First-principles data

[HSE06 hybrid DFT] As2GaIn5Sb4 (Pm), tin dopant on an antimony site (site 4 of 4), 1 in every 8 substituted: substitution energy = 0.18 eV
[r2SCAN meta-GGA] MgSe4Zn3 (P-43m), phosphorus dopant on a selenium site, 1 in every 16 substituted: substitution energy = 2.45 eV
[HSE06 hybrid DFT] AsIn4N2P (P-42m), silicon dopant on a phosphorus site, 1 in every 4 substituted (remark: doubtful: it includes the strain energy of another functional's geometry): substitution energy = 2.10 eV
[r2SCAN+rVV10] Rh7Ta (Fm-3m), ruthenium dopant on a rhodium site (next to 12 Rh), 1 in every 28 substituted (remark: doubtful: it includes the strain energy of another functional's geometry): substitution energy = -0.13 eV
[HSE06+D3(BJ)] β-GaTe, niobium dopant on a gallium site, 1 in every 16 substituted (remark: doubtful: a missing or small moment may come from starting with too little spin, or none): substitution energy = 3.21 eV
[PET-OMat-S (machine-learned potential)] SeTi (P-6m2), tellurium dopant on a selenium site, 1 in every 18 substituted: substitution energy = 1.29 eV
[DFT-LDA] cubic Nb3Sn, lanthanum dopant on a niobium site, 1 in every 24 substituted (remark: doubtful: it includes the strain energy of another functional's geometry): substitution energy = 1.69 eV
[MACE-MPA-0 (machine-learned potential)] Co3NiPd2Pt2 (P-4m2), copper dopant on a cobalt site (site 3 of 3), 1 in every 12 substituted: substitution energy = -0.25 eV